{"formula": "ramsdellite TiO2", "sg": "Pnma", "case": "(100) surface, 4.7 Å film", "xc": "MACE-MPA-0 (machine-learned potential)", "surface formation energy [J/m^2]": 0.3, "lab value": "TiO2 (rutile, P42/mnm): mean surface energy = 2.2 J/m² (surface enthalpy)"}
{"formula": "(10-10)-oriented SnPd3Mg2 surface", "sg": "P-3m1, #164", "case": "7.8 Å thick layer", "xc": "PBEsol", "surface formation energy [J/m^2]": 1.2}